DFT results

ScNi2As2 (space group P4/nmm), (001) surface; RPBE; H adsorption energy (RPBE) -0.38 eV; Cl adsorption energy (RPBE) -0.88 eV; RPBE adsorption energy of H relative to that of Cl 0.51 eV
Sc2NiSi3 (space group #69), (111) facet; RPBE; H adsorption energy (RPBE) -0.38 eV
ordered Sr0.25Ca0.75Si (space group #25), (001) facet; RPBE; H adsorption energy (RPBE) -0.233 eV; CO adsorption energy using the revised PBE functional of Hammer, Hansen and Nørskov -0.63 eV; ΔE(*H) − ΔE(*CO) (GGA-RPBE) 0.40 eV
iridarsenite (IrAs2), (100) facet; RPBE; H adsorption energy (RPBE) -0.16 eV
Li2BaSnTe4 (space group #121), (100) facet; RPBE (remark: relaxed again to a volume 9% larger than its try's); H adsorption energy (RPBE) 0.90 eV
Rh2HfSi (space group #63), (130) facet; RPBE; H adsorption energy (RPBE) -0.652 eV; CO adsorption energy using the revised PBE functional of Hammer, Hansen and Nørskov -1.67 eV; ΔE(*H) − ΔE(*CO) (GGA-RPBE) 1.02 eV
Pt6CuSn (space group #225), (111) facet; RPBE; H adsorption energy (RPBE) -0.44 eV; O adsorption energy (RPBE) 1.38 eV; RPBE adsorption energy of H relative to that of O -1.82 eV
AgGaTeSe (space group #24), (012) facet; RPBE (remark: relaxed again to a volume 10% larger than its try's); H adsorption energy (RPBE) 0.33 eV